Simulation summary

Task: estimate the PBE0-D3(BJ)/SMD//B3LYP-D4 result for the aqueous cleavage of the Si-O bond of SiF-O at a corner of the prism Si6O9, on the edge between its two triangles, whose other corners bear H (a cluster model of SiO2) by acid hydrolysis with H3O⁺ (plus 3 explicit H2O, etchant conc. 1 M, proceeding associatively) (remark: this method missed its lab check; a structure keeps a stray imaginary mode; probably too high, as the hydronium must stay beside the bond).
Answer: free energy of the Si–O bond-breaking transition state TS4 relative to the isolated reactants at 25 °C 110.6 kJ mol⁻¹